Simulation summary

## Co4HfSi4Zr (space group P4/mmm), aluminum atom occupying a cobalt lattice site (Al_Co), 25% Al-doped
PW91 results
density of states within about 0.4 eV of the Fermi level: 0.405 states/eV per atom

## Hf7N8Zr (space group P-6m2)
RPBE results
density of states within about 0.4 eV of the Fermi level: 0.234 states/eV per atom

## NbW2MoS8 (space group P-6m2)
r²SCAN+D3(BJ) results
remark: doubtful
density of states within about 0.4 eV of the Fermi level: 0.183 states/eV per atom

## O4PbPt2 (space group P-1), tin atom occupying a platinum lattice site (Sn_Pt) (site 3 of 4), site fraction 1/8
DFT-r2SCAN results
density of states within about 0.4 eV of the Fermi level: 0.168 states/eV per atom

## fluorite-type CoSi2 (space group Fm-3m), Ge substituting for Si, 25% Ge
DFT-r2SCAN results
density of states within about 0.4 eV of the Fermi level: 0.349 states/eV per atom

## SSe3 (space group Im-3m)
PBEsol+D3(BJ) results
density of states within about 0.4 eV of the Fermi level: 0.476 states/eV per atom
shear modulus (Hill average): 13.14 GPa
Young's modulus (Hill average): 37.63 GPa
Poisson's ratio (Hill average): 0.432

## B12LaPb (space group P4/mmm), neutral boron vacancy (V_B) (site 2 of 3), calculated in a cell of 28 atoms
DFT-PBE results
density of states within about 0.4 eV of the Fermi level: 0.144 states/eV per atom

## Cu2La (space group P6/mmm), neutral copper vacancy (V_Cu), calculated in a cell of 36 atoms
DFT-PBEsol results
density of states within about 0.4 eV of the Fermi level: 0.663 states/eV per atom

## Al6TaTi (space group Cmmm)
DFT-PBEsol results
density of states within about 0.4 eV of the Fermi level: 0.319 states/eV per atom

## AuInO2 (space group R-3m), neutral gold interstitial (Au_i), calculated in a cell of 28 atoms
DFT-PBEsol results
density of states within about 0.4 eV of the Fermi level: 0.085 states/eV per atom

## Ba2RuTaO6 (space group Fm-3m)
DFT (LDA) results
density of states within about 0.4 eV of the Fermi level: 0.369 states/eV per atom
largest spin moment on one atom: 0.000 μB

## Se (space group Pbam), substitutional chlorine atom (Cl_Se), site fraction 1/32
DFT-PBE results
remark: doubtful
density of states within about 0.4 eV of the Fermi level: 0.445 states/eV per atom

## C3Ge2Si5 (space group P3m1), neutral silicon on the carbon site (Si_C) (site 1 of 3), calculated in a cell of 30 atoms
AM05 results
density of states within about 0.4 eV of the Fermi level: 0.222 states/eV per atom

## CGeSi2 (space group R3m), neutral silicon vacancy (V_Si) (4-fold site), calculated in a cell of 28 atoms
PBE+D3(BJ) results
density of states within about 0.4 eV of the Fermi level: 0.111 states/eV per atom

## Hf4SnTl2 (space group Cmmm)
SCAN results
density of states within about 0.4 eV of the Fermi level: 0.406 states/eV per atom

## B2 AlRh
RPBE results
density of states within about 0.4 eV of the Fermi level: 0.301 states/eV per atom

## Hf4N3 (space group I4/mmm)
AM05 results
density of states within about 0.4 eV of the Fermi level: 0.426 states/eV per atom

## CN2Ti2Zr (space group P3m1), boron atom occupying a nitrogen lattice site (B_N) (next to 6 Ti), 12.5% B-doped
DFT-PBEsol results
density of states within about 0.4 eV of the Fermi level: 0.310 states/eV per atom

## AlNi (space group Cmmm), palladium atom occupying a nickel lattice site (Pd_Ni), -2% equibiaxial strain parallel to (110), Pd doping level 25%
DFT-PBE results
density of states within about 0.4 eV of the Fermi level: 0.399 states/eV per atom

## NbReSi (space group P31m), neutral silicon vacancy (V_Si) (6-fold site), calculated in a cell of 27 atoms
LAK results
density of states within about 0.4 eV of the Fermi level: 0.338 states/eV per atom

## β-Zr (space group Im-3m)
DFT-r2SCAN results
density of states within about 0.4 eV of the Fermi level: 1.820 states/eV per atom

## AsBa4Bi (space group Cmcm)
DFT-PBEsol results
density of states within about 0.4 eV of the Fermi level: 0.620 states/eV per atom

## Co3Ni3P4 (space group Pmm2), neutral phosphorus on the cobalt site (P_Co) (site 2 of 2), calculated in a cell of 30 atoms
DFT-PBEsol results
remark: doubtful: the average over energy may be far from the value at the Fermi level itself, and can even change the other way
density of states within about 0.4 eV of the Fermi level: 0.486 states/eV per atom

## HgNa6Sb (space group P-6m2), neutral antimony on the sodium site (Sb_Na) (site 2 of 2), calculated in a cell of 24 atoms
DFT-PBEsol results
density of states within about 0.4 eV of the Fermi level: 0.308 states/eV per atom